r2SCAN+D4 predicts that a substitutional carbon impurity at the oxygen site (5-fold site) in güggenite (MgCu2O3) (8.33% C) has an electronic DOS in a window of about ±0.4 eV centered on the Fermi energy of 0.292 states/eV per atom.
optPBE-vdW gives Rh1 Ta5 [Cmmm] an electronic DOS in a window of about ±0.4 eV centered on the Fermi energy of 0.808 states/eV per atom.
DFT-r2SCAN gives Cu2 La1 Si2 [Fmmm] an electronic DOS in a window of about ±0.4 eV centered on the Fermi energy of 0.266 states/eV per atom, a polycrystalline shear modulus in the Voigt-Reuss-Hill approximation of 73.02 GPa, a VRH-averaged elastic modulus E of 180.4 GPa, a ν_VRH of 0.235, a polycrystalline longitudinal sound velocity of 5.792 km/s and a transverse acoustic velocity vT in polycrystalline form of 3.409 km/s.
DFT-HSE06 gives Pt3 Sb2 Zn1 [Cmcm] an electronic DOS in a window of about ±0.4 eV centered on the Fermi energy of 0.304 states/eV per atom.
DFT-PBEsol predicts that Bi1 Cu2 La5 [I4/mcm] has an electronic DOS in a window of about ±0.4 eV centered on the Fermi energy of 1.274 states/eV per atom.
DFT (LDA) predicts that a neutral molybdenum-on-tantalum antisite (next to 4 Se and 2 Te) in Mo2 Se7 Ta2 Te1 [Pm] (24-atom cell) has an electronic DOS in a window of about ±0.4 eV centered on the Fermi energy of 0.520 states/eV per atom.
r2SCAN+D3(BJ) gives As substituting for Ta in 2H-TaS2 [P63/mmc] (1 in 8) (remark: doubtful: the cells may differ in a second way, such as a distortion that only some of them made, so their differences needn't come from the stated change) an electronic DOS in a window of about ±0.4 eV centered on the Fermi energy of 0.444 states/eV per atom.
SCAN predicts that Al5 Hf1 Rh6 [C2/m] has an electronic DOS in a window of about ±0.4 eV centered on the Fermi energy of 0.378 states/eV per atom.